Simulation summary

Formula & Symmetry & Case & Theory & Result \\
\hline
CrCo$_4$Ga$_3$ & P4/mmm, #123 & - & DFT-PBEsol & elastic constant C33 236.9 GPa; elastic constant C44 131.6 GPa; largest spin moment on one atom 1.450 μB; Poisson's ratio (Hill average) 0.338 \\
spinel Mg$_2$VO$_4$ & - & chlorine dopant on an oxygen site, 6.25% Cl substitution & DFT-r2SCAN & lattice constant a 8.456 Å; mean distance from the doped site to its nearest neighbour 2.301 Å; change in volume per atom 4.686 % \\
Sn2GeS2Se4 & C2/m & sheet, 1 layer & r²SCAN+D3(BJ) & cleavage energy 0.31 J/m² \\
Fr$_2$NiH$_2$F$_2$ & Fmmm, #69 & - & DFT-PBEsol & mean electron effective mass 1.15 electron masses \\